Calculated properties

| formula | functional | result |
|---|---|---|
| Mo((CH3)3CN)2(N(CH3)2)2 adsorbed on Si-terminated Mo3Si(110) | rev-vdW-DF2 | adsorption zero-point energy difference, adsorbed minus free state 0.12 eV; net adsorbate charge (Bader partitioning of the electron density) -1.29 e; work function change upon adsorption at one adsorbate per 2.03 nm² -0.79 eV; ω_max of the adsorbate (harmonic) 3108 cm⁻¹ |
| Al(N(CH3)2)2Br on Al-terminated Al3Ta(110) | rev-vdW-DF2 | adsorption zero-point energy difference, adsorbed minus free state 0.05 eV; net adsorbate charge (Bader partitioning of the electron density) -0.88 e; work function change upon adsorption at one adsorbate per 1.4 nm² -0.32 eV; ω_max of the adsorbate (harmonic) 3012 cm⁻¹ |